Calculated properties

Task: estimate the r2SCAN-D4//ωB97X-D3(BJ) result for the gas-phase dissociation NEtMe → C2H5 + NMe (parent molecule: ethylmethylaminyl radical) (remark: not checked against measurements).
Answer: bond dissociation energy at 0 K 2.87 eV

Task: estimate the r2SCAN with HSE06 band edges result for interstitial As in ZrO2 (Pca21) (with the pure elements as reservoirs) (remark: a lower state may be missing; not checked against measurements).
Answer: midgap formation energy 5.69 eV and favoured charge state with the Fermi energy at the middle of the band gap 3 e

Q: What does transition-state theory with Eckart tunneling on CCSD(T)//ωB97X-D3(BJ) give for the ligand redistribution SiH2Cl2(g) + SiH3N(CH3)2(g) → SiHCl2N(CH3)2(g) + SiH4(g) (remark: not checked against measurements; part of the path wasn't followed, so the barrier may be higher)?
A: The log₁₀ of the rate coefficient in cm³ molecule⁻¹ s⁻¹ at 100 °C in the high-pressure limit is -26.8, the log₁₀ of the rate coefficient in cm³ molecule⁻¹ s⁻¹ at 200 °C in the high-pressure limit is -24.5, the log₁₀ of the rate coefficient in cm³ molecule⁻¹ s⁻¹ at 300 °C in the high-pressure limit is -22.9 and the log₁₀ of the rate coefficient in cm³ molecule⁻¹ s⁻¹ at 400 °C in the high-pressure limit is -21.8.

Task: estimate the transition-state theory on optB88-vdW//r2SCAN+rVV10 result for the reaction MoCl5 → MoCl4* + Cl* at a full inhibitor layer of benzenethiol (bound by PhSH → C6H5* + S* + ½ H2; 2.0 per nm²) on clean molybdenum (110) surface (lateral cell area 1.54 nm², under 10 Pa of gas) (remark: not checked against measurements; an upper limit; other bonds change too; the inhibitors move aside, over an unknown barrier; with estimated vibrations).
Answer: log10(net TOF / s⁻¹) at 250 °C, without competing reactions 4.1, log10(net TOF / s⁻¹) at 400 °C, without competing reactions 4.1 and log10(net TOF / s⁻¹) at 550 °C, without competing reactions 4.0

Task: estimate the HSE06-D3//r2SCAN+rVV10 result for AlCl3 on an AlN(10-10) slab terminated by one NH2 per top Al atom and one H per top N atom (1.08 intact molecules per nm²) (remark: not checked against measurements; counts from the monomer, though the vapour can be largely dimers).
Answer: adsorption energy (negative if bound) -2.68 eV

Q: What does r2SCAN give for an O atom (bonded to 3 In and 1 Ga; 3.97 Å from the defect) at interstitial H (charge +1; as a hydroxyl; nearest metals Zn at 2.4 Å, In at 2.5 Å, Ga at 2.5 Å, Ga at 2.5 Å and Zn at 2.6 Å) in amorphous In-Ga-Zn oxide (In:Ga:Zn = 2:1:2) (remark: such values missed their lab check; a learned potential made the glass)?
A: The NQCC C_Q for ¹⁷O is 2.67 MHz and the asymmetry parameter of the nuclear quadrupole interaction is 0.57.

Q: What does PBEsol ΔSCF on r2SCAN geometries give for an added O atom (bonded to 4 Ti at 1.91 to 2.00 Å; 2.6 Å into the electrode from the electrode's outer plane that the polarization points towards) at interstitial O (2.6 Å into the electrode from the electrode's outer plane that the polarization points towards) in a stack of orthorhombic Hf0.5Zr0.5O2 between TiN(111) electrodes with 5.6 more O per nm² (remark: atoms' shifts narrowly missed their lab check; one small model of the interface; the oxide has a head-to-head domain wall; the shift's zero is unsure by a few tenths of an eV; includes this model's interface dipole)?
A: The core-level O 1s binding-energy shift (relative to the mean line 3 to 5.5 Å from the metal in the orthorhombic Hf0.5Zr0.5O2 without the defect) is -1.33 eV, the initial-state part of the O 1s shift (relative to the mean line 3 to 5.5 Å from the metal in the orthorhombic Hf0.5Zr0.5O2 without the defect) is -0.59 eV and the final-state (screening) part of the O 1s shift (relative to the mean line 3 to 5.5 Å from the metal in the orthorhombic Hf0.5Zr0.5O2 without the defect) is -0.74 eV.

Task: estimate the PBE0-D3(BJ)//ωB97X-D3(BJ) result for the unimolecular decomposition of CFCl2I(g) to CFCl2(g) and I(g) (remark: not checked against measurements).
Answer: bond dissociation energy at 0 K 1.77 eV

Q: What does LDA give for layered hexagonal GaN doped with 50 cat% Er, held flat (fully relaxed, single Ga24Er24N48 SQS) (remark: not checked against measurements)?
A: The energy relative to the wurtzite-type (B4) structure is 126.3 meV per formula unit.

Q: What does ωB97M-V//PBE0-D3(BJ) give for the gas-phase reaction CdMe2 + H2O → CdMe(OH) + CH4 (remark: not checked against measurements)?
A: The ΔH_298K for the reaction is -42.9 kJ/mol, the Gibbs free energy change of the reaction at 298 K and 1 bar is -45 kJ/mol, the Gibbs free energy change of the reaction at 500 K and 1 bar is -46 kJ/mol and the Gibbs free energy change of the reaction at 700 K and 1 bar is -47 kJ/mol.

Task: estimate the HSE06+rVV10 on r2SCAN+rVV10 geometries result for an Ag adatom on monolayer 1H-MoS2 (free-standing, one S vacancy in the upper face) under 4% biaxial tension (remark: the same calculation in r2SCAN+rVV10 missed its lab check).
Answer: binding strength at the deepest site, measured from the isolated atom (positive if bound) 3.13 eV, transition-state energy relative to the isolated atom, for passage through the sheet 0.13 eV, energy at the most stable site relative to an adatom on the pristine sheet -1.94 eV and energy of the penetration transition state referenced to the adatom on the pristine sheet 1.32 eV

Q: What does r2SCAN on r2SCAN+rVV10 geometries give for intact adsorbed Zr(NMe2)4 on bare amorphous InGaZnO4 (coverage 0.86 per nm²) (remark: one small patch, and a learned potential made the glass; partly dissociated, with a bond stretched by over 18%)?
A: The adsorbate-induced VL shift vs. the surface before adsorption is -1.56 eV.

Q: What does PBE0-D3(BJ)//ωB97X-D3(BJ) give for gaseous Rh(OH)2 (name: dihydroxorhodium) (remark: not checked against measurements)?
A: The VIE is 9.27 eV, the EA (vertical) is 1.66 eV, the adiabatic electron affinity (AEA) is 1.83 eV and the vertical detachment energy (VDE) of the anion is 2.04 eV.

Q: What does HSE06 give for a tungsten–vacancy defect pair (W_Hf–V_Zr) in monoclinic HfZrO4 (hafnium zirconium oxide) (No. 7) (ordered alloy, lowest-energy configuration for each charge state) (remark: the supercell may bias an open shell's anisotropy; not checked against measurements)?
A: The lowest of the three principal elastic dipole components, charge -4, Fermi level pinned to the VBM (positive = lattice dilation) is 0.8 eV, the intermediate principal value of the elastic dipole tensor (positive = expansive) for charge state -4, Fermi level at the VBM is 15.4 eV and the maximum eigenvalue of the elastic dipole tensor P_ij for q = -4 and E_F = E_VBM (positive = expansive) is 17.4 eV.

Q: What does r2SCAN with semicore states give for an O atom (bonded to 1 In, 1 Ga and 2 Zn at 1.86 to 2.36 Å) in amorphous 1:3:6 indium-gallium-zinc oxide (defect-free, melt-quenched sample 4) (remark: such values missed their lab check; a learned potential made the glass; the sign means little, as η is near 1)?
A: The NQCC C_Q for ¹⁷O is 1.80 MHz.

Task: estimate the LAK result for H-phase AlTi2N (geometry optimized at the r²SCAN level).
Answer: product of bulk resistivity and electron mean free path for current along a, with constant mean free path 13.2 ×10⁻¹⁶ Ω m², ρ₀λ product along c (constant mean free path approximation) 14.5 ×10⁻¹⁶ Ω m² and ρλ product (constant mean free path, from the direction-averaged conductivity) 13.6 ×10⁻¹⁶ Ω m²

Task: estimate the r2SCAN result for an O vacancy near the interface of amorphous HfO2 on amorphous Al2O3 (0.5 Å into the amorphous HfO2 from interface 2, at a site bonded to 1 Al + 3 Hf, Fermi level at the VBM of amorphous HfO2, against O2 molecules) (remark: one site in one model; not converged with the cell's size; not checked against measurements).
Answer: formation energy (q = -2) 13.38 eV

Task: estimate the r2SCAN result for wurtzite AlN co-doped with Mg (25% of cation sites) and Ta (12.5% of cation sites) ((0001) film with ε_xx = ε_yy = -2% in the film plane, one Al30Mg12Ta6N48 SQS supercell, all dipoles reversed together via the layered hexagonal structure) (remark: not checked against measurements).
Answer: switching barrier E_b 379.8 meV per formula unit, energy difference between the reversed and initial states at fixed dopant positions -0.6 meV per formula unit and spontaneous polarization P_s (half the switched charge along c) 132.9 μC/cm2

Task: estimate the r2SCAN-D4//ωB97X-D3(BJ) result for the reaction of SiHCl3 with SiH4 to form SiH3SiHCl2 and HCl in the gas phase (remark: not checked against measurements).
Answer: activation enthalpy ΔH‡ at 298 K for the singlet pathway from isolated reactants 227.1 kJ/mol

Q: What does RPBE//rev-vdW-DF2 give for the elementary step CHCHCHC* → CHCHC* + CH* over silicon-terminated ZrSi2(021) indexed with c < a < b?
A: The activation barrier relative to the adsorbed reactant is 1.26 eV.

Q: What does B2GP-PLYP-D3(BJ)//ωB97X-D3(BJ) give for gaseous CHCl2I (name: dichloroiodomethane) (remark: not checked against measurements)?
A: The EA (vertical) is 0.14 eV and the EA (adiabatic, anion made up of loosely associated fragments) is 1.50 eV.

Task: estimate the r2SCAN result for interstitial Rh in amorphous Ti35Al15N50 (initial guess: largest voids, structure relaxed, mean across sites) (remark: a learned potential made the glass).
Answer: Rh Bader charge at the local minimum -0.43 e, Bader volume of Rh at rest 19.2 Å3, magnetic moment of Rh at rest 0.0 μ_B and first-neighbour distance of the Rh atom at its local energy minimum 2.05 angstrom

Q: What does HSE06 give for Co on In's site in bixbyite In2O3 (Ia-3) (in its lowest form at each charge) (remark: the supercell may bias an open shell's anisotropy; not checked against measurements)?
A: The lowest (most negative or least positive) strain derivative of the formation energy among defect orientations, (001) biaxial tension, charge state -1, Fermi level at the valence band maximum is 34 meV/%, the largest (most positive) strain derivative of the formation energy among defect orientations, (001) biaxial tension, charge state -1, Fermi level at the valence band maximum is 37 meV/%, the strain derivative of the defect formation energy for uniaxial stress along [110] (tensile strain positive), charge state -1, E_F at the VBM, minimum over defect orientations is 12 meV/% and the strain coefficient of the formation energy (tension positive) for uniaxial loading along [110] with free lateral relaxation, most positive over orientations, charge -1, Fermi level at E_V is 14 meV/%.

Q: What does RPBE//rev-vdW-DF2 give for CH2CH(ads) → CH2(ads) + CH(ads) on Co(0001) (remark: not checked against measurements)?
A: The reaction energy with each species adsorbed separately is 0.23 eV.